Simulation summary

HSE06 + spin-orbit coupling gives hole transport in LaY3(BO3)4 in #155 a Seebeck coefficient at 300 K and a carrier concentration of 1e+18 cm⁻³ of 582 uV/K, a Seebeck coefficient at 300 K and a carrier concentration of 1e+19 cm⁻³ of 385 uV/K, a Seebeck coefficient at 300 K and a carrier concentration of 1e+20 cm⁻³ of 199 uV/K and a Seebeck coefficient at 300 K and a carrier concentration of 1e+21 cm⁻³ of 74 uV/K.
r2SCAN + spin-orbit coupling gives hole transport in AgSn2TeS3 in #166 (remark: The undoped crystal's own electrons and holes change the coefficient by 10 μV/K or more up to 10¹⁹ per cm³ at 300 K, up to 10²⁰ at 600 K and up to 10²¹ at 900 K, and the second set's often at heavier doping and lower temperature too. Those values, of which some even have their sign reversed, hang on the gap, and on giving electrons and holes the same relaxation time. r2SCAN usually makes a gap too narrow. HSE06 gives these bands a gap of 0.49 eV) a Seebeck coefficient at 300 K and a carrier concentration of 1e+18 cm⁻³ of 74 uV/K, a Seebeck coefficient at 300 K and a carrier concentration of 1e+19 cm⁻³ of 322 uV/K, a Seebeck coefficient at 300 K and a carrier concentration of 1e+20 cm⁻³ of 226 uV/K and a Seebeck coefficient at 300 K and a carrier concentration of 1e+21 cm⁻³ of 60 uV/K.
r2SCAN + spin-orbit coupling gives electrons in the conduction band of LaCO in #12 a Seebeck coefficient at 300 K and a carrier concentration of 1e+18 cm⁻³ of -658 uV/K, a Seebeck coefficient at 300 K and a carrier concentration of 1e+19 cm⁻³ of -459 uV/K, a Seebeck coefficient at 300 K and a carrier concentration of 1e+20 cm⁻³ of -263 uV/K and a Seebeck coefficient at 300 K and a carrier concentration of 1e+21 cm⁻³ of -80 uV/K.
HSE06 + spin-orbit coupling predicts that hole transport in CuInZrS3 in #63 has a Seebeck coefficient at 300 K and a carrier concentration of 1e+18 cm⁻³ of 489 uV/K, a Seebeck coefficient at 300 K and a carrier concentration of 1e+19 cm⁻³ of 293 uV/K, a Seebeck coefficient at 300 K and a carrier concentration of 1e+20 cm⁻³ of 119 uV/K and a Seebeck coefficient at 300 K and a carrier concentration of 1e+21 cm⁻³ of 21 uV/K.
r2SCAN + spin-orbit coupling gives hole transport in Ba2SrWO6 in #148 a Seebeck coefficient at 300 K and a carrier concentration of 1e+18 cm⁻³ of 817 uV/K, a Seebeck coefficient at 300 K and a carrier concentration of 1e+19 cm⁻³ of 618 uV/K, a Seebeck coefficient at 300 K and a carrier concentration of 1e+20 cm⁻³ of 420 uV/K and a Seebeck coefficient at 300 K and a carrier concentration of 1e+21 cm⁻³ of 218 uV/K.
HSE06 + spin-orbit coupling predicts that electrons in the conduction band of BaHf(PO4)2 in #164 has a Seebeck coefficient at 300 K and a carrier concentration of 1e+18 cm⁻³ of -457 uV/K, a Seebeck coefficient at 300 K and a carrier concentration of 1e+19 cm⁻³ of -264 uV/K, a Seebeck coefficient at 300 K and a carrier concentration of 1e+20 cm⁻³ of -102 uV/K and a Seebeck coefficient at 300 K and a carrier concentration of 1e+21 cm⁻³ of -21 uV/K.
r2SCAN + spin-orbit coupling gives hole transport in LiTaO2 in #194 a Seebeck coefficient at 300 K and a carrier concentration of 1e+18 cm⁻³ of 456 uV/K, a Seebeck coefficient at 300 K and a carrier concentration of 1e+19 cm⁻³ of 262 uV/K, a Seebeck coefficient at 300 K and a carrier concentration of 1e+20 cm⁻³ of 102 uV/K and a Seebeck coefficient at 300 K and a carrier concentration of 1e+21 cm⁻³ of 33 uV/K.
r2SCAN + spin-orbit coupling predicts that hole transport in Ca2(PO4)Cl in #57 has a Seebeck coefficient at 300 K and a carrier concentration of 1e+18 cm⁻³ of 676 uV/K, a Seebeck coefficient at 300 K and a carrier concentration of 1e+19 cm⁻³ of 478 uV/K, a Seebeck coefficient at 300 K and a carrier concentration of 1e+20 cm⁻³ of 284 uV/K and a Seebeck coefficient at 300 K and a carrier concentration of 1e+21 cm⁻³ of 108 uV/K.